Simulation summary

HfTi₂GeO₈(010) surface [Immm], d_slab = 9.7 Å | r2SCAN | CBM depth below vacuum: 5.69 eV
CsHO(100) surface [Pnma], d_slab = 6.6 Å | LDA | CBM depth below vacuum: 1.17 eV
Mo₃S₂SeTe₃ [Cm], free-standing 2D crystal, thickness 1 layer | HISS (remark: doubtful) | CBM depth below vacuum: 4.20 eV
double perovskite Sr₂YSbO₆(010) surface, d_slab = 8.8 Å | HSE06 | CBM depth below vacuum: 2.73 eV
RbLiCl₂ (rubidium lithium chloride) [P4/nmm], (100) facet, d_slab = 7.1 Å | r2SCAN+rVV10 | CBM depth below vacuum: 1.06 eV
K₂PtAs₂ (potassium platinum arsenide) [Cmcm], (100) facet, d_slab = 12.6 Å | r2SCAN+D3(BJ)-ATM | CBM depth below vacuum: 2.11 eV
MgZn₂Se₃ (magnesium zinc selenide) [I4̄m2], (100) facet, d_slab = 10.1 Å | PBEsol+D3 | CBM depth below vacuum: 3.75 eV
NaBaHgBi [F-43m], (110) surface, 8.5 Å film | HISS+SOC | CBM depth below vacuum: 3.07 eV